First-principles data

Formula  System  Theory  Remark  Result
HCOO on C-precovered Rh(111) (4.0 C/nm²)  1.01 nm² cell  RPBE//rev-vdW-DF2  the same calculation in rev-vdW-DF2 missed its lab check on clean surfaces  formation energy (against H2O(g), CH4(g) and H2(g)) 2.29 eV; change in adsorption energy from the clean surface (positive if weaker) 0.29 eV
RuO(PhEt) adsorbed on Ru(0001)  PhEt: ethylbenzene  optB88-vdW//rev-vdW-DF2  the same calculation in rev-vdW-DF2 missed its lab check  formation energy (against Ru(s), CH4(g), H2O(g) and H2(g)) 6.37 eV
H interstitial in amorphous In-Ga-Zn-O (In:Ga:Zn = 1:1:2)  mean over sites, Fermi level at the conduction band minimum, against ½H2  DD-PBE0  a learned potential made the glass; not checked against measurements; some of its traps are shallow in r2SCAN, and may ionise in a larger cell  formation energy (charge -1) 0.17 eV
interstitial molecular O₂ in amorphous InGaZnO₄ quenched at 3 K/ps  at a site beside a void where it rests at charge 0 as a triplet O2 molecule, with O bonded to no metal, and O bonded to no metal, Fermi level at the conduction band minimum, against O2 gas  DD-PBE0  a learned potential made the glass; not checked against measurements, and a related check on crystals missed; without dispersion; one site in one model  formation energy (charge 0) 1.12 eV
Ti(cyclo[CCHCHCHCH]) adsorbed on Si-terminated C49-TiSi2(021) (axes a < c < b)  -  rev-vdW-DF2  this method missed its lab check  formation energy (against Ti(s), CH4(g) and H2(g)) 3.57 eV
Ir(211) with adsorbed CH₃C(CH)O  -  rev-vdW-DF2  this method missed its lab check  formation energy (against CH4(g), H2O(g) and H2(g)) 1.79 eV
MoBr2 adsorbed on Mo(111)  -  optB88-vdW//rev-vdW-DF2  the same calculation in rev-vdW-DF2 missed its lab check  formation energy (against Mo(s), HBr(g) and H2(g)) -4.57 eV
SiBrI adsorbed on Si-terminated tetragonal WSi2(112)  -  r²SCAN+rVV10//rev-vdW-DF2  the same calculation in rev-vdW-DF2 missed its lab check  formation energy (against HBr(g), SiH4(g), HI(g) and H2(g)) -2.65 eV
atomic B adsorbed on Al-terminated θ-CuAl2(001)  -  r²SCAN+rVV10//rev-vdW-DF2  the same calculation in rev-vdW-DF2 missed its lab check  formation energy (against BH3(g) and H2(g)) -0.26 eV
SiIN(C(CH3)(NCH3))(CH3) adsorbed on Sc/Si-terminated ScSi(010) (axes c < a < b)  -  RPBE//rev-vdW-DF2  the same calculation in rev-vdW-DF2 missed its lab check; the program warned about an electronic state; some starts fell apart, so it may be short-lived  formation energy (against CH4(g), NH3(g), SiH4(g), HI(g) and H2(g)) 3.80 eV
Pt(111) with adsorbed Si(CH₃)₃  -  RPBE//rev-vdW-DF2  the same calculation in rev-vdW-DF2 missed its lab check  formation energy (against CH4(g), SiH4(g) and H2(g)) 0.42 eV
one added water molecule (whole or as two hydroxyls) in amorphous In-Ga-Zn oxide (In:Ga:Zn = 2:3:1)  at a site beside a void where it rests at charge 0 as two hydroxyls, with O bonded to Ga at 2.03 Å, In at 2.29 Å, In at 2.57 Å, and O bonded to Zn at 2.08 Å, In at 2.16 Å, Ga at 2.28 Å, Fermi level at the conduction band minimum, against water vapour  HSE06 (relaxed in HSE06)  a learned potential made the glass; not checked against measurements, and a related check on crystals missed; without dispersion; one site in one model  formation energy (charge 0) -0.65 eV
Mo(C₆H₆)/Mo₃Si(110) (Si-terminated)  -  optB88-vdW//rev-vdW-DF2  the same calculation in rev-vdW-DF2 missed its lab check  formation energy (against Mo(s), CH4(g) and H2(g)) 5.21 eV
Cl interstitial in amorphous In-Ga-Zn-O (In:Ga:Zn = 4:1:1)  mean over sites, Fermi level at the conduction band minimum, against ½Cl2  HSE06 (relaxed in HSE06)  a learned potential made the glass; not checked against measurements  formation energy (charge -1) -0.43 eV
SiHN(C(CH₃)(NCH₃))(CH₃)(ad) on the nickel (111) crystal face  -  RPBE//rev-vdW-DF2  the same calculation in rev-vdW-DF2 missed its lab check  formation energy (against CH4(g), NH3(g), SiH4(g) and H2(g)) 4.69 eV
Si vacancy near the SiO₂/Si(001) interface (model 3)  3.3 Å into the Si from interface 2, at a site bonded to 4 Si, Fermi level at the VBM of Si, against Si  r²SCAN  one site in one model; the defect moves or rebonds away from this site; a nearby site is lower; not checked against measurements  formation energy (charge +1) 3.44 eV
CH₂CC/ε-TaN(101̄1) (N-terminated surface)  -  RPBE//rev-vdW-DF2  the same calculation in rev-vdW-DF2 missed its lab check  formation energy (against CH4(g) and H2(g)) 3.39 eV
interstitial N₂ molecule in a-InGaO with In:Ga = 1:1  at a site beside a void where it rests at charge 0 as an N2 molecule, with N bonded to In at 2.50 Å, and N bonded to no metal, Fermi level at the conduction band minimum, against N2 gas  r²SCAN  a learned potential made the glass; not checked against measurements; without dispersion; one site in one model  formation energy (charge 0) 1.15 eV
Cl interstitial in amorphous In-Ga-Zn-O (In:Ga:Zn = 10:1:1)  at a site where it rests at charge -1 as a chloride ion, with Cl bonded to In at 2.59 Å, In at 2.82 Å, In at 2.86 Å, In at 2.91 Å, Fermi level at the conduction band minimum, against ½Cl2  DD-PBE0  a learned potential made the glass; not checked against measurements; one site in one model  formation energy (charge -1) 0.06 eV
CH2CHCHC adsorbed on Al/Ir-terminated IrAl(110)  -  RPBE//rev-vdW-DF2  the same calculation in rev-vdW-DF2 missed its lab check  formation energy (against CH4(g) and H2(g)) 5.58 eV
Cu(111) with adsorbed CH₂CHCH  -  RPBE//rev-vdW-DF2  the same calculation in rev-vdW-DF2 missed its lab check  formation energy (against CH4(g) and H2(g)) 5.00 eV
F-doped amorphous In-Ga-O (one F_O, In:Ga = 2:1)  at an O site originally bonded to Ga at 1.86 Å, Ga at 1.94 Å, In at 2.26 Å, Fermi level at the conduction band minimum, against ½F2 and ½O2  r²SCAN  a learned potential made the glass; not checked against measurements; one site in one model  formation energy (charge +1) -1.17 eV
SiCl₂OCH₃/NbSi₂(101̄2) (Si-terminated)  -  r²SCAN+rVV10//rev-vdW-DF2  the same calculation in rev-vdW-DF2 missed its lab check  formation energy (against CH4(g), H2O(g), SiH4(g), HCl(g) and H2(g)) -2.72 eV
an O vacancy near the interface of amorphous SiO2 on amorphous InGaZnO4  4.3 Å into the amorphous InGaZnO4 from interface 2, at a site bonded to 4 Zn, Fermi level at the VBM of amorphous InGaZnO4, against O2 molecules  HISS  one site in one model; not checked against measurements  formation energy (charge +1) 1.09 eV